First-principles data

## LaAuGe2 in Cmcm
r²SCAN results
ε2^inter(0.5 eV): 74
ε2^inter(0.75 eV): 49
ε2^inter(1 eV): 36
ε2^inter(1.25 eV): 25
ε2^inter(1.5 eV): 22
ε2^inter(2 eV): 19

## Ta₈NbW₂ in #12
r²SCAN results
ε2^inter(0.5 eV): 115
ε2^inter(0.75 eV): 48
ε2^inter(1 eV): 22
ε2^inter(1.25 eV): 13
ε2^inter(1.5 eV): 12
ε2^inter(2 eV): 14